Crystal, System, Theory, Remark, Result
"SiO₂ (amorphous, surface OH: 4.1 nm⁻²)", "band of the Si-O stretch of OH bonded to Si (mixed with the bend of OH bonded to Si; motion of the slab's own bonds; the higher in wavenumber of 2 such; one mode per cell) at the reacting site after the step O-H* + O-MoCl4* → (O)2MoCl3* + HCl (earlier: MoCl5 binds at O-H and loses Cl as HCl), simulation cell of 1.5 nm²", r2SCAN+rVV10, "such values missed their lab check in r2SCAN+rVV10; one small patch, and a learned potential made the glass; the product may have lower forms", band position (harmonic approximation) 1065 cm⁻¹
InGaZnO₄ in the amorphous phase, "In atom (bonded to 6 O; to 5 O without the defect; 3.77 Å from the defect) at an O vacancy with one H 4.2 Å away (charge -1; as H on metal; the missing O was bonded to 2 In, 1 Ga and 1 Zn; the metals nearest to the vacant site are In at 1.6 Å, In at 2.0 Å, Zn at 2.2 Å, Ga at 3.3 Å and Ga at 3.4 Å)", LAK on r2SCAN geometries, "such values missed their lab check, which had only other elements; a learned potential made the glass; metals trap two of the electrons, and in HSE06 such forms are almost never as stable as charge +1", ¹¹⁵In nuclear quadrupole coupling constant (C_Q) 272 MHz